[DFT-PBEsol] ScTa (space group P4/mmm) (remark: without LO-TO splitting): ω_max(Γ) = 141 cm-1
[HSE06@PBE] SiC (space group Imm2), -1.5% biaxial strain in the (001) plane: computed smallest valence-to-conduction band gap at the same k-point = 1.550 eV [experiment: unstrained SiC (3C, F-43m): smallest direct gap 6.0 eV (298 K)]
[HSE03] Pb4SnS4Te (space group R3m), +1.5% strain applied along the [010] axis: computed E_gap = 0.37 eV
[DFT-PBE] Mg2SnSiO6 (space group R3): lattice constant a = 5.086 Å, lattice constant c = 13.78 Å, ρ_calc = 4.702 g/cm^3, average nearest-neighbor distance ⟨dNN⟩ = 1.898 Å, shortest Sn–X distance (X in the first shell) = 2.041 Å, maximum first-shell Sn–neighbour separation r_max = 2.139 Å
[PBE+D3(BJ)] Cd2SeTe (space group R3m), under biaxial strain of -1% in the (0001) plane: atomic volume = 31.6 Å³/atom
[DFT-PBE] CaMnN2 (space group P63/mmc), +1.5% biaxial strain in the (11-20) plane: atomic volume = 11.2 Å³/atom
[DFT-PBEsol] BaNi2GeAs (space group C2/m): shortest Ba–X distance (X in the first shell) = 3.277 Å, maximum first-shell Ba–neighbour separation r_max = 3.813 Å
[vdW-DF-cx] PtNiSi2 (space group Pmn21): computed E_gap = 0.00 eV